First-principles data

- ZrMgN2 (R-3m): r²SCAN+rVV10 bulk modulus 193 GPa
- FeMn3 (Immm): r²SCAN bulk modulus 91 GPa
- anti-Th3P4-type La4Sb3: r²SCAN+rVV10 bulk modulus 60 GPa
- RhV (Cmmm): r²SCAN bulk modulus 226 GPa
- TiTa2Mo (Immm): r²SCAN bulk modulus 186 GPa
- Zr5C3Sb2 (R-3m): r²SCAN bulk modulus 154 GPa
- BiTaO4 (P-1): r²SCAN+rVV10 bulk modulus 115 GPa
- MoScN2 (R-3m): r²SCAN bulk modulus 254 GPa